Computed values

When the Y-Co-Ga compound YCo2Ga (Fm-3m) is calculated with DFT (r2SCAN), the largest atomic magnetic moment is 1.38 μB, the Js is 0.00 T, the Fermi-level spin polarization magnitude is 0.00 % and the energy of the lowest non-ferromagnetic order relative to the ferromagnetic state is -117.9 meV per magnetic atom. We ran r²SCAN+rVV10 on Cd7P2O4S6F4 (P-4) and found that its formation energy from the elements is -1.6 eV atom⁻¹. We ran DFT (r2SCAN) on KSr2La2BiCu3O10 (P-1) and found that its largest atomic magnetic moment is 0.51 μB and its Js is 0.00 T. We ran DFT (r2SCAN) on Mn5FeCr6N12 (Cmmm) and found that its largest atomic magnetic moment is 3.41 μB, its Js is 0.00 T, its Fermi-level spin polarization magnitude is 0.00 % and its energy of the lowest non-ferromagnetic order relative to the ferromagnetic state is -114 meV per magnetic atom. When Mg4PoSe3 (Pmn21) is calculated with G0W0@r²SCAN (with r²SCAN's spin-orbit coupling added), the calculated G0W0+SOC direct band gap is 3.40 eV and the calculated Eg,dir − Eg (G0W0+SOC) is 0.00 eV. When the (010) facet of CsPt4Ge3 (cesium platinum germanide) (Cmcm) is calculated with DFT (r2SCAN), the surface energy σ is 0.3 J m⁻². We ran DFT (r2SCAN) on the (10-15) facet of HfTi2Sn3B2O9N2 (P312) and found that its surface energy σ is 0.9 J m⁻². When HgCd2TeSe2 (Cmc21) is calculated with r²SCAN+rVV10, the formation energy from the elements is -0.5 eV atom⁻¹.